Simulation summary

| compound | symmetry | case | theory | remark | result | experiment |
|---|---|---|---|---|---|---|
| Hg4CdSe2Te3 | I-4m2 | (100) face, thickness t = 9.0 Å | r2SCAN+D4 | - | electron affinity (EA) 4.46 eV | - |
| CdPbBr2I2 | C2/m | sheet, 1-layer-thick film | PBEsol+D3(BJ) | - | calculated Eg^dir 3.007 eV | - |
| RbMnBr3 | P63/mmc | - | r²SCAN | not the ground state | elastic modulus C11 30.05 GPa; elastic modulus C12 10.54 GPa; elastic modulus C13 5.89 GPa; elastic modulus C33 40.60 GPa; elastic modulus C44 -2.23 GPa; maximum local spin moment 4.592 Bohr magnetons | ordered moment = 3.6 μB (CsNiCl3 type, for Mn, extrapolated to 0 K, neutron diffraction) |
| filled skutterudite LaRu4As12 | Im-3 | Pb substituting for As, 1 in 24 | r²SCAN | - | N(E) within ~0.4 eV of EF 0.365 states/eV per atom | - |
| Zr2C | - | (001) film, roughly 9 Å in thickness, outermost Zr sites occupied by V | HISS | doubtful: this k-mesh is coarse for a metal | work function 4.02 eV | - |
| InZnAuSc | F-43m | - | HSE06 | - | N(E) within ~0.4 eV of EF 0.279 states/eV per atom | - |
| OsTa3 | P4/mmm | - | r²SCAN | - | optical reflectivity at a wavelength of 589 nm 52.37 %; refractive index at a wavelength of 589 nm 3.424; extinction coefficient κ (λ = 589 nm) 3.030; refractive index at a wavelength of 193 nm 1.850; extinction coefficient κ (λ = 193 nm) 3.155 | - |
| Sb6S2Te7 | C2/m | (110) surface, 8.2 Å film | HSE06 | - | ionization potential 5.31 eV | - |